DFT results

Pd2ZrIn (space group Fm-3m) by PBE => shear modulus 33 GPa, Young's modulus 91 GPa
MnRuO₄ (space group I4₁/a) by r2SCAN+U => magnetic moment 0.0 μB/atom
GaAsO4 (space group P-421m) by r2SCAN+rVV10 => formation energy -1.7 eV/atom [experimental value: GaAsO4 (P3121): formation enthalpy -240.6 kcal/mol, or -1.739 eV/atom (298 K)]
CsCuS (space group P6₃/mmc) by r2SCAN+rVV10 => density 5.10 g/cm³, energy above competing phases 73 meV/atom, cohesive energy 3.48 eV/atom
CoRh (space group Pm3̄m) by r2SCAN => largest atomic moment 2.32 μB, magnetisation 1.49 T, size of the spin polarisation at Fermi level 74 %, lead of parallel spins over the best other order 127 meV per magnetic atom
Lu₂NiMnO₆ (space group P2₁/c), transition: Curie by r2SCAN+U fit to orders, Monte Carlo => Curie temperature by the fit to orders 86 K [experimental value: Curie temperature 45 K]
CrWO₄ (space group Cmmm) by r2SCAN+U => formation energy -2.3 eV/atom
ScBeAlC2 (space group P3m1) by r2SCAN => computed band gap 0.6 eV
EuMgAg (space group Pnma) by PBE => shear modulus 16 GPa, Young's modulus 41 GPa
GdMgAu2 (space group Fm-3m) by r2SCAN => largest atomic moment 7.09 μB, magnetisation 0.00 T, size of the spin polarisation at Fermi level 0.0 %, lead of parallel spins over the best other order -2 meV per magnetic atom
BaMg₂Pb₂ (space group P4/nmm) by r2SCAN => density 6.52 g/cm³, energy above competing phases -37 meV/atom, cohesive energy 2.73 eV/atom, states at Fermi level 0.24 per eV per atom [experimental value: density 6.5 g/cm³ (CaBe2Ge2 type, measured density)]
CaLaCrO₄ (space group Cmc2₁) by r2SCAN+U => magnetic moment 0.0 μB/atom
Li₂NiMnO₄ (space group P2/c) by r2SCAN+U => computed least direct gap 2.03 eV
Ba₂Mn₃CdAs₄ (space group C222) by r2SCAN => computed band gap 0.3 eV
Ca₄Bi₂As (space group I4/mcm) by PBE => magnetic moment 0.0 μB/atom
BaSc2S4 (space group Cmcm) by HSE06 => computed least direct gap 2.10 eV